formula; space group; system; functional; remark; lattice constant a [Å]; c-axis length [Å]; average distance from the impurity site to the 16 nearest atoms [Å]; ΔV/V (per-atom volumes) [%]
C14 Laves phase TiFe2; P63/mmc; Mn substituting for Ti, 8.33% Mn; DFT-PBE; doubtful; 4.760; 7.751; 2.801; -0.321